Calculated properties

## V2ZnC (P63/mmc)
r²SCAN results
ρ(300 K) for 8 nm × 8 nm wire (r2SCAN, SOC-corrected where applicable): 84.6 uOhm cm
τ_Drude (300 K, r2SCAN, SOC-corrected where applicable): 17.3 fs
electrical resistivity due to phonon scattering at 77 K in the Ziman approximation, using r2SCAN with any correction for spin-orbit interaction: 6.60 uOhm cm
r2SCAN plasma energy including any spin-orbit correction: 2.23 eV
phonon-limited TCR at 300 K: 0.405 % per K
r2SCAN electrical resistivity anisotropy ratio (max/min, including any SOC correction): 1.05

## La2Rh6B (Fm-3m), (211) surface
r²SCAN results
work function: 3.58 eV

## rhombohedral B₂HfO₆Pb (R3̄)
HSE06 results
theoretical bandgap energy: 5.60 eV

## monoclinic Ga₄Se₇Sn (Pc)
AMSET without the carriers' screening of phonons (r2SCAN's bands fitted to HSE06's, with spin-orbit coupling) results
fraction of hole scattering due to polar phonons in the pure crystal at 900 K: 98 %
best-to-worst-axis S²σ ratio at 900 K from AMSET, at the hole concentration that maximises the best-axis S²σ: 2.4
peak thermoelectric power factor (PF) for holes along the most favorable axis calculated with AMSET at 900 K: 2.0 μW/(cm K²)
p-type conductivity at p = 10¹⁹ cm⁻³ and 900 K (AMSET): 1 S/cm
hole drift mobility μ computed using AMSET at a carrier density of 10¹⁹ cm⁻³ and 900 K: 0.0 cm² V⁻¹ s⁻¹